First-principles data

compound  case  method  remark  initial-state In 1s binding-energy shift (relative to its element's mean in the defect-free film) [eV]  initial-state In 1s binding-energy shift (relative to the same atom without the defect) [eV]
non-crystalline In–Ga–Zn oxide with [In]:[Ga]:[Zn] = 4:1:1  In atom (bonded to 4 O; to 5 O without the defect; 2.04 Å from the defect) at an O vacancy with one H 2.5 Å away (charge -1; as H on metal; the missing O was bonded to 4 In; the metals nearest to the vacant site are In at 1.9 Å, In at 2.0 Å, In at 2.0 Å, In at 2.4 Å and In at 3.7 Å)  DFT (r2SCAN)  not checked against measurements; a learned potential made the glass; the structure isn't a minimum in HSE06; it may ionize in a larger cell; metals trap two of the electrons, and in HSE06 such forms are almost never as stable as charge +1; includes a lasting rearrangement of the glass; without the cell's charged background, about 0.2 eV higher per unit of positive charge; with the core hole its sign may differ  0.33  0.36